When Ag solute in WC (space group P-6m2, no. 187) (rich limits set by the pure elements or spontaneous vacancies, ignoring other compounds) is calculated with RPBE on r2SCAN geometries (remark: not checked against measurements), the equilibrium activation energy of diffusion as an interstitial, from its most stable site (W-rich) is 9.40 eV and the equilibrium activation energy of diffusion as an interstitial, from its most stable site (C-rich) is 9.80 eV.